Experiment gives SiC (4H, P63mc) an electron affinity of 3.8 eV (approximate value). We ran r2SCAN on 21R-SiC (011̄2) (R3m) (Si termination above C, Si, C and Si, from the bulk band edges) and found that its electron affinity is 3.86 eV.

When Al on Mg's site in MgCd4S5 (R3m) (in the growth that favours it most) is calculated with r2SCAN+rVV10 with HSE06 band edges, the formation energy with Fermi level in mid gap is -0.53 eV.